DFT results

Formula  Space group  Functional  Remark  Result
W18Hg5O54  Cm  HSE06 hybrid DFT  -  calculated fundamental gap including spin–orbit effects 0.68 eV; density ρ 7.85 g/cm³; energy above the convex hull of competing phases 39 meV/atom
AlCu5La12Si3S28  P1  HSE06 hybrid DFT  -  calculated fundamental gap including spin–orbit effects 2.77 eV
Ga20Sr9O34Cl10  P-3  r²SCANh  -  calculated fundamental gap including spin–orbit effects 4.05 eV
Ba3Mn2As2Te2  I4/mmm  HSE06 hybrid DFT  -  calculated fundamental gap including spin–orbit effects 1.43 eV; density ρ 5.67 g/cm³; energy above the convex hull of competing phases 76 meV/atom
Ti3AlDyCa3O12  Pc  B3LYP  4f levels left out  calculated fundamental gap including spin–orbit effects 4.67 eV
Hf9Zr5Ge2O32  P-42m  HSE06 hybrid DFT  -  calculated fundamental gap including spin–orbit effects 5.96 eV; density ρ 8.62 g/cm³; energy above the convex hull of competing phases 29 meV/atom
Ga4Cu3LiS8  P-4  HSE06 hybrid DFT  -  calculated fundamental gap including spin–orbit effects 2.47 eV
BaCu2Ni2F12  Pn-3  r²SCAN+U  -  calculated fundamental gap including spin–orbit effects 1.04 eV
Ag6Na6ClF23  Cm  HSE06 hybrid DFT  -  calculated fundamental gap including spin–orbit effects 2.38 eV
V7NbTe8  P-3m1  HSE06 hybrid DFT  -  calculated fundamental gap including spin–orbit effects 0.77 eV
Zr2K2Rb4Se2BrClF8  P4mm  HSE06 hybrid DFT  -  calculated fundamental gap including spin–orbit effects 4.58 eV
Zn6In3GaAl2S15  P31m  HSE06 hybrid DFT  -  calculated fundamental gap including spin–orbit effects 2.30 eV
CuCd4O(OH)3Cl4  P3m1  HSE06 hybrid DFT  -  calculated fundamental gap including spin–orbit effects 1.83 eV
Rb5CsTe3  Pnma  HSEsol  -  calculated fundamental gap including spin–orbit effects 2.16 eV; energy above the convex hull of competing phases 39 meV/atom
TaHf12Sr4TlO32  R-3  HSE06 hybrid DFT  -  calculated fundamental gap including spin–orbit effects 5.17 eV; density ρ 8.94 g/cm³; energy above the convex hull of competing phases 23 meV/atom
K3Mg4Ga4(NO)F24·H2O  P1  HSE06 hybrid DFT  -  calculated fundamental gap including spin–orbit effects 3.29 eV
Y2Sb6Si2B9N9Te6  P3  r²SCAN+D4  -  calculated fundamental gap including spin–orbit effects 0.00 eV
InHg6AgSi4O4F24  C2  HSE06 hybrid DFT  -  calculated fundamental gap including spin–orbit effects 1.04 eV
In4CaNa15O9F11  Pm  HSE06 hybrid DFT  -  calculated fundamental gap including spin–orbit effects 2.61 eV